Calculated properties

Q: What does r2SCAN+U give for KCu5V3O13 in P-1?
A: The formation energy per atom is -1.67 eV per atom.

Task: estimate the DFT (r2SCAN) result for V3N2 in P31m.
Answer: formation energy per atom -1.12 eV per atom

Q: What does DFT (r2SCAN) give for TaPt in Pmma?
A: The formation energy per atom is -0.67 eV per atom.

Q: What does DFT (r2SCAN) give for Ca2HfO4 in Pbca?
A: The formation energy per atom is -3.49 eV per atom.

Q: What does r2SCAN+U give for Ba2CrTaO6 in P63/mmc?
A: The formation energy per atom is -3.18 eV per atom.

Q: What does HSEsol give for fergusonite LaNbO4 in C2/c?
A: The formation energy per atom is -3.34 eV per atom.

Task: estimate the DFT (r2SCAN) result for Li2Sr2Mg15 in R-3m.
Answer: formation energy per atom -0.04 eV per atom

Task: estimate the DFT (r2SCAN) result for Zr4Co7Ge6 in Im-3m.
Answer: formation energy per atom -0.54 eV per atom